Simulation summary

With LAK on r2SCAN geometries, we obtain for MgZnO2, Pmc2₁ phase, with 6.25% of Zn replaced by Si (1.3 × 10^21 cm^-3) (ordered alloy, periodic array of neutral dopants, at the undoped r2SCAN lattice, no spin-orbit coupling) (remark: the same calculation in HSE06 missed its lab check) a conductivity effective mass along a for the undoped host with rigid bands filled to the same electron concentration of 0.587 m_e, a conductivity effective mass along b for the undoped host with rigid bands filled to the same electron concentration of 0.606 m_e and a m_opt,∥c (undoped host, RBA, matched electron concentration) of 0.596 m_e.